When Al-site C (C_{Al}) in aluminum nitride (charge -2, spin 1/2, about Cs symmetry, nucleus: Al with 4 N at 1.89 to 1.98 Å and 1 C at 2.13 Å, 2.13 Å from the atom with the most spin, mean of 2 alike) is calculated with HSE06 (remark: this charge is never the stable one; the isotropic part lacks core polarization), the smallest-magnitude principal value of the ²⁷Al hyperfine tensor is -7.26 MHz, the aluminum-27 A-tensor principal value ranked second by magnitude is -13.6 MHz and the principal ²⁷Al hyperfine coupling of largest magnitude is -14.3 MHz.
When Al-site Mg (Mg_{Al}) in α-alumina (charge 0, spin 1/2, about C1 symmetry, nucleus: Al with 6 O at 1.83 to 1.98 Å, 1.87 Å from the atom with the most spin) is calculated with HSE06 (remark: the isotropic part lacks core polarization), the smallest-magnitude principal value of the ²⁷Al hyperfine tensor is -22.5 MHz, the aluminum-27 A-tensor principal value ranked second by magnitude is -25.1 MHz and the principal ²⁷Al hyperfine coupling of largest magnitude is -25.6 MHz.